We ran r2SCAN on a (0 1 0)-oriented monoclinic SrB2S4 surface (P2_1/c) (outermost layer S, subsurface B, from the bulk band edges) and found that its ionization energy is 5.74 eV.

When a (0 1 3)-oriented weberite-type InMgAg2F7 surface (outermost layer 3 F, subsurface Ag3In, from the bulk band edges) is calculated with HSE06, the ionization energy is 7.45 eV.

When a (0 1 0)-oriented monoclinic MnMg2Te3 surface (Cc) (outermost layer MgMnTe2, subsurface Mg2Te2, from the bulk band edges) is calculated with r2SCAN+rVV10, the ionization energy is 5.95 eV.

We ran HSE06 on a (1 3 0)-oriented orthorhombic AuGdBaSe3 surface (Cmcm) (outermost layer Au, subsurface BaSe, from the bulk band edges) and found that its ionization energy is 4.45 eV.

When the (102) surface of Ba3BPS7 (Pnma) (ending in 2 S over Ba2S2, from the bulk band edges) is calculated with r2SCAN+rVV10, the ionization energy is 5.02 eV.

When the (111) surface of rock-salt PbSe (Fm-3m) (ending in half a plane of Pb over Se, from the bulk band edges) is calculated with HSE06, the ionization energy is 4.05 eV.

We ran r2SCAN+U on the (010) surface of SrFe(PO4)F2 (P21/c) (ending in O over Sr, from the bulk band edges) and found that its ionization energy is 6.20 eV.

When a (0001)-oriented hexagonal sodium diselenide surface (P6_3/mmc) (outermost layer half a plane of Na, subsurface Se, from the bulk band edges) is calculated with HSE06, the ionization energy is 3.89 eV.

We ran HSE06 on a (0 1 0)-oriented triclinic Os3MnLa5O16 surface (P-1) (outermost layer O, subsurface O, O, La, LaOs, La, O, O, 2 O, O, 2 O and Os, from the bulk band edges) and found that its ionization energy is 4.63 eV.

When the (100) surface of TiSn7O16 (Immm) (ending in 4 O over TiSn7O8, from the bulk band edges) is calculated with HSE06, the ionization energy is 9.05 eV.

When the (01-12) surface of GeSiO4 (P3121) (ending in O over O, from the bulk band edges) is calculated with HSE06, the ionization energy is 9.35 eV.

We ran r2SCAN+rVV10 on a (2 0 -1)-oriented monoclinic Sb2AsSe2 surface (C2/m) (outermost layer Sb, subsurface SbAsSe, from the bulk band edges) and found that its ionization energy is 4.35 eV.

We ran r2SCAN on a (1 1 2)-oriented tetragonal InFe2CuSe4 surface (I-42m) (outermost layer CuFe2In, subsurface Se, from the bulk band edges) and found that its ionization energy is 4.21 eV.

When a (0 0 1)-oriented stannite-type CdCu2GeTe4 surface (outermost layer half a plane of Cu, subsurface 2 Te, from the bulk band edges) is calculated with r2SCAN+rVV10, the ionization energy is 4.64 eV.

We ran r2SCAN on a (0 1 0)-oriented orthorhombic silver metasilicate surface (P2_12_12_1) (outermost layer Ag, subsurface O and AgSi, from the bulk band edges) and found that its ionization energy is 6.12 eV.

When a (1 0 1)-oriented tetragonal SnGa4Sb2Se surface (I-42m) (outermost layer half a plane of Sn, subsurface Ga, from the bulk band edges) is calculated with r2SCAN+rVV10, the ionization energy is 4.55 eV.

We ran HSE06 on the (110) surface of VSbO5 (C2/c) (ending in O (out of VO) over V (out of VO) and O, from the bulk band edges) and found that its ionization energy is 10.72 eV.

We ran r2SCAN+rVV10 on the (101) surface of InGa2As3 (Cc) (ending in As over InGa2As, from the bulk band edges) and found that its ionization energy is 5.10 eV.

We ran r2SCAN+rVV10 on a (1 1 0)-oriented cubic Cd3HgSe4 surface (P-43m) (outermost layer HgCdSe2, subsurface Cd2Se2, from the bulk band edges) and found that its ionization energy is 5.93 eV.

We ran HSE06 on a (1 1 0)-oriented tetragonal AlCd2AgO4 surface (I-42m) (outermost layer O, subsurface 2 Cd, from the bulk band edges) and found that its ionization energy is 6.33 eV.

We ran HSE06 on a (0 0 1)-oriented orthorhombic AgRb2Cl3 surface (Pnma) (outermost layer Rb, subsurface Cl, from the bulk band edges) and found that its ionization energy is 6.12 eV.

We ran HSE06 on a (1 1 0)-oriented orthorhombic Rb2Se3 surface (Cmc2_1) (outermost layer Rb, subsurface Se and Se, from the bulk band edges) and found that its ionization energy is 4.44 eV.

We ran r2SCAN on a (0 1 1)-oriented orthorhombic AlAgSeS surface (I2_12_12_1) (outermost layer S, subsurface Al, from the bulk band edges) and found that its ionization energy is 6.27 eV.

When a (3 3 1)-oriented beta-magnesium silicide surface (outermost layer Mg, subsurface Si, from the bulk band edges) is calculated with HSE06, the ionization energy is 3.89 eV.